Simulation summary

Y-doped, O-deficient tetragonal Hf0.25Zr0.75O2 (P42/nmc) with Y on 6.25% of cation sites and compensating vacancies on 1.56% of O sites, 0 GPa, Zr23Hf7Y2O63 quasirandom supercell, single configuration by r²SCAN+rVV10 -> volume per cation site 33.56 Å³
zinc blende GaN with Mg on 37.5% of the cation sites and W on 12.5% of the cation sites, stress-free, one quasi-random Ga24Mg18W6N48 cell by r²SCAN+rVV10 -> volume per cation site 24.52 Å³
wurtzite AlN with Zn on 8.33% of the cation sites and Zr on 8.33% of the cation sites, (0001) film at -2% biaxial strain, one quasi-random Al40Zn4Zr4N48 cell, uniform polarization reversal through the layered hexagonal structure by r²SCAN+rVV10 -> volume per cation site (at the transition state) 19.52 Å³, c/a ratio (at the transition state) 1.512, calculated band gap (at the transition state) 2.25 eV
non-polar orthorhombic (Pbcn) HfO2 with Se on 3.12% of the anion sites, stress-free, Hf32O62Se2 cell by r²SCAN+rVV10 -> volume per cation site 37.14 Å³